First-principles data

According to DFT-r2SCAN, IrBe3 [P63/mmc] has a volume of 9.5 Å3/atom.
According to DFT-r2SCAN, ZrRb<sub>2</sub>Te<sub>3</sub>O<sub>12</sub> [#166] has a volume of 15.2 Å3/atom.
At the DFT-r2SCAN level, Rh<sub>11</sub>Gd<sub>5</sub> [#216] shows a volume of 17.6 Å3/atom.
According to r2SCAN+U+rVV10, Na2Mo3F20 [P-3] has a volume of 14.4 Å3/atom.